Simulation summary

intermetallic MgAgGa₂ (P4/mmm, No. 123); r²SCAN; elastic shear modulus: 16.4 GPa; E: 45.7 GPa; Poisson's ratio ν: 0.39; calculated density: 6.46 g/cc; bulk modulus (K): 69.9 GPa; universal elastic anisotropy index: 3.6
intermetallic La₄AgAl₃ (P4/mmm, No. 123); r²SCAN; elastic shear modulus: 21.1 GPa; E: 55.7 GPa; Poisson's ratio ν: 0.32; calculated density: 5.59 g/cc; bulk modulus (K): 50.2 GPa; universal elastic anisotropy index: 5.7
barium strontium silver antimonide BaSrAgSb (F4̄3m, No. 216); r2SCAN+rVV10; elastic shear modulus: 21.5 GPa; E: 53.6 GPa; Poisson's ratio ν: 0.25; calculated density: 5.72 g/cc; bulk modulus (K): 35.4 GPa; universal elastic anisotropy index: 0.09
orthorhombic ZrMo₂O₈; r²SCAN; elastic shear modulus: 26.2 GPa; E: 68.3 GPa; Poisson's ratio ν: 0.31; calculated density: 3.42 g/cc; bulk modulus (K): 56.3 GPa; universal elastic anisotropy index: 0.88; vs measured: ZrMo2O8 (monoclinic, C2/c): density = 4.771 g/cm³ (powder, X-ray density, X-ray diffraction); ZrMo2O8 (ε): bulk modulus = 74 GPa
thulium silver germanide TmAgGe (P6̄2m, No. 189); r²SCAN; elastic shear modulus: 59.5 GPa; E: 148 GPa; Poisson's ratio ν: 0.24; calculated density: 9.73 g/cc; bulk modulus (K): 96.4 GPa; universal elastic anisotropy index: 0.05
ordered Mg₀.₅Zn₀.₅Te (Cm, No. 8); r2SCAN+rVV10; elastic shear modulus: 17.0 GPa; E: 45.3 GPa; Poisson's ratio ν: 0.33; calculated density: 4.66 g/cc; bulk modulus (K): 44.3 GPa; universal elastic anisotropy index: 0.20
MgGeP (R3̄m, No. 166); r²SCAN; elastic shear modulus: 34.3 GPa; E: 86.5 GPa; Poisson's ratio ν: 0.26; calculated density: 3.14 g/cc; bulk modulus (K): 60.4 GPa; universal elastic anisotropy index: 0.76
niobium vanadium antimonide Nb₃V₃Sb₂ (Pmm2, No. 25); r²SCAN; elastic shear modulus: 82.3 GPa; E: 214 GPa; Poisson's ratio ν: 0.30; calculated density: 8.37 g/cc; bulk modulus (K): 179 GPa; universal elastic anisotropy index: 0.46